{"compound": "tetragonal MoV3", "space_group": "P4/mmm", "method": "SevenNet-l3i5 (machine-learned potential)", "ΔEf [eV/atom]": -0.06}
{"compound": "orthorhombic La2MgCa", "space_group": "Pmm2", "method": "r2SCAN meta-GGA", "ΔEf [eV/atom]": 0.01}
{"compound": "monoclinic HgCdZnAsI3", "space_group": "Pm", "method": "r2SCAN meta-GGA", "ΔEf [eV/atom]": -0.56}
{"compound": "tetragonal Ag2MgSiTe4", "space_group": "I-4", "method": "HSE06 hybrid DFT", "ΔEf [eV/atom]": -0.39}
{"compound": "monoclinic HfAg4Te3S", "space_group": "Cm", "method": "r2SCAN meta-GGA", "ΔEf [eV/atom]": -0.43}
{"compound": "Hg3SeTe2", "space_group": "Imm2", "method": "r2SCAN meta-GGA", "ΔEf [eV/atom]": -0.21}
{"compound": "monoclinic NbBiO4", "space_group": "C2/c", "method": "DFT-LDA", "remark": "doubtful: it includes the strain energy of another functional's geometry", "ΔEf [eV/atom]": -2.50}
{"compound": "monoclinic AgCuGeSeTe2", "space_group": "P2_1", "method": "r²SCAN+SOC", "remark": "doubtful: it includes the strain energy of another functional's geometry", "ΔEf [eV/atom]": -0.13}
{"compound": "trigonal Si7C5", "space_group": "P31m", "method": "TPSS", "ΔEf [eV/atom]": -0.11}
{"compound": "trigonal Co9MoV2", "space_group": "P-3m1", "method": "r2SCAN meta-GGA", "ΔEf [eV/atom]": 0.06}
{"compound": "CdSnS3", "space_group": "Pnma", "method": "PET-OMAD-S (machine-learned potential)", "ΔEf [eV/atom]": -0.38}
{"compound": "CdHgZn2Te4", "space_group": "P-42m", "method": "MS2", "remark": "doubtful: it includes the strain energy of another functional's geometry", "ΔEf [eV/atom]": -0.33}
{"compound": "monoclinic Au2RbCsBr2F4", "space_group": "Cm", "method": "PET-MAD-S 1.6 (machine-learned potential)", "ΔEf [eV/atom]": -1.66}
{"compound": "rhombohedral CuK2RbCsAs2", "space_group": "R3m", "method": "DFT (PBEsol)", "ΔEf [eV/atom]": -0.28}
{"compound": "SrO", "space_group": "Pm-3m", "method": "RPA@r²SCAN", "ΔEf [eV/atom]": -2.65, "expt.": "SrO (NaCl type, Fm-3m): formation enthalpy -592 kJ/mol (298 K)"}
{"compound": "orthorhombic Mg2BeO3", "space_group": "Imm2", "method": "r2SCAN meta-GGA", "ΔEf [eV/atom]": -2.78}